tetragonal CaMgGa₂Al (100) [I-4m2], t_film = 10.6 Å by r2SCAN -> DOS within ~0.2 eV of E_F 0.353 states/eV per atom
tetragonal CoNi₃ [P4/mmm] by PBEsol+SOC -> DOS within ~0.2 eV of E_F 1.181 states/eV per atom, max. atomic spin moment m_s 1.685 μB, maximum magnitude of the site-projected orbital moment 0.066 μB; vs observed: CoNi3 (Fm-3m): ordered moment = 1.9 μB (for Co, neutron diffraction)
trigonal Rh₂Pd (0001) [P-3m1], t_film = 6.6 Å by HSE06 -> DOS within ~0.2 eV of E_F 1.291 states/eV per atom
orthorhombic TiPSe (001) [Immm], t_film = 12.0 Å by r2SCAN+SOC -> DOS within ~0.2 eV of E_F 0.401 states/eV per atom
rhombohedral MgAu₄CuAl₂ [R-3m] by vdW-DF3-opt1 -> DOS within ~0.2 eV of E_F 0.274 states/eV per atom
monoclinic Rb₂TcBr₂I₄ (001) [C2/m], t_film = 6.3 Å by LDA -> DOS within ~0.2 eV of E_F 1.467 states/eV per atom
HfNb₂Si₂, (100) film, around 10 Å in thickness, indices relative to the ordered structure's axes, outermost Nb exchanged for Ti by PBEsol -> DOS within ~0.2 eV of E_F 0.756 states/eV per atom, spin polarisation near the Fermi level -3.05 %, max. atomic spin moment m_s 0.217 μB
tetragonal CaTi₂Ir₂ (100) [I4/mmm], t_film = 6.3 Å by TASK -> DOS within ~0.2 eV of E_F 0.777 states/eV per atom
tetragonal Ir₄Ni₅ [I4/mmm] by r2SCAN+rVV10 -> DOS within ~0.2 eV of E_F 1.451 states/eV per atom
rhombohedral NiRhF₆ [R-3] by LDA -> DOS within ~0.2 eV of E_F 0.891 states/eV per atom, spin polarisation near the Fermi level 24.72 %, max. atomic spin moment m_s 1.206 μB
VPtB [Cmcm], (001) surface, 10.2 Å film by r2SCAN -> DOS within ~0.2 eV of E_F 0.742 states/eV per atom
trigonal Fe₂Co₃Ga (10-10) [P-3m1], t_film = 10.3 Å by HSE06 -> DOS within ~0.2 eV of E_F 0.162 states/eV per atom, spin polarisation near the Fermi level 56.06 %, max. atomic spin moment m_s 3.406 μB
VW [Fd-3m] by AM05 -> DOS within ~0.2 eV of E_F 0.911 states/eV per atom, mean Fermi velocity ⟨v_F⟩ 5.056 10⁵ m/s
CoPt, (001) film, thickness ~7 Å, Ni replacing the outermost Pt atoms by LDA -> DOS within ~0.2 eV of E_F 1.748 states/eV per atom, spin polarisation near the Fermi level -77.60 %, max. atomic spin moment m_s 1.646 μB
rhombohedral FeNi₆ (10-11) [R-3], t_film = 12.3 Å by GAM -> DOS within ~0.2 eV of E_F 1.339 states/eV per atom, spin polarisation near the Fermi level -76.50 %, max. atomic spin moment m_s 3.047 μB
tetragonal SrNi₂Sb₂ (100) [P4/nmm], t_film = 4.5 Å by HSE06 -> DOS within ~0.2 eV of E_F 0.572 states/eV per atom